First-principles data

Formula	Symmetry	Theory	Remark	Energy of formation [eV/atom]	observed
SnPbGeSi	I212121, #24	r2SCAN	-	0.2	-
Lu2Y2GaN5 (lutetium yttrium gallium nitride)	R-3m, #166	SevenNet-l3i5 (machine-learned potential)	-	-1.4	-
AlB2P2Sb	P3m1, #156	PBEsol	-	0.0	-
strontium peroxide	Cmcm, #63	LDA	-	-2.3	SrO2 (I4/mmm): formation enthalpy = -153.6 kcal/mol (298 K)
NaIn2GaI4 (sodium indium gallium iodide)	P2/m, #10	PET-MAD-S 1.6 (machine-learned potential)	-	-0.8	-
Y3ScC2Se2	P3m1	TPSS	doubtful: it includes the strain energy of another functional's geometry	-1.3	-
Sc6Co3RuNi2 intermetallic	I4mm, #107	SevenNet-l3i5 (machine-learned potential)	-	-0.5	-
Cs2SrMnBr6 (cesium strontium manganese bromide)	Fm-3m, #225	r²SCAN+rVV10	-	-2.1	-
BaIrRh	Imma	HSE06	-	-0.2	-
Al2Y intermetallic	I4/mmm, #139	optB88-vdW	-	-0.3	Al2Y (Fd-3m): formation enthalpy = -151 kJ/mol (298 K)
TiNbAu	P4/nmm	PBEsol	-	-0.3	-
Ti2PdAl3	R-3m	r2SCAN	-	-0.6	-
MnInAl intermetallic	Pmmm, #47	r2SCAN	-	0.0	-
ordered Mg0.25Zn0.75S0.25Se0.75	P3m1, #156	PBEsol	-	-0.8	-
Mg4ZnHgO6 (magnesium zinc mercury oxide)	C2/m, #12	r²SCAN+D3(BJ)-ATM	-	-2.2	-
Ti2NbAl5 intermetallic	Pmmm, #47	LDA	-	-0.4	-
IrRuGe (iridium ruthenium germanide)	P-62m, #189	TM	-	-0.1	-
MgAs4O8	P-1, #2	OFR2	doubtful: it includes the strain energy of another functional's geometry	-1.3	-
Sr3Hf3Sb2P4	P-1	optB86b-vdW	doubtful: it includes the strain energy of another functional's geometry	-1.1	-
ordered AuIn0.5Ga0.5Se2	I-42m, #121	r²SCAN+SOC	-	-0.4	-
Sr2Al3Ge (strontium aluminum germanide)	P-6m2, #187	PBEsol	-	-0.3	-
MoPt2-type WPt2	-	rev-vdW-DF2	doubtful: it includes the strain energy of another functional's geometry	-0.3	-
AgIn2SbTe2	I-4m2, #119	TM	-	-0.1	-
Hf2CGe	R3m, #160	r²SCAN+rVV10	doubtful: it includes the strain energy of another functional's geometry	-0.9	-
TiVNi2Si4 (titanium vanadium nickel silicide)	P4/mmm, #123	PBEsol	-	-0.5	-
ordered MgSe0.6Te0.4	Imm2, #44	r2SCAN	-	-1.3	-
K2BaCdBiSb	I212121, #24	PBEsol	-	-0.5	-
AuGaSSe	R3m, #160	HSE06+D3(BJ)	-	-0.1	-
CaAuAs (calcium gold arsenide)	P63mc, #186	r2SCAN	doubtful	-1.0	-
CdBiO2I	I4mm	PBEsol	-	-1.1	-
Mg5Cu3 intermetallic	Cmmm, #65	r2SCAN	-	0.0	-
magnesium hafnate	Cmcm, #63	mBEEF	-	-3.3	-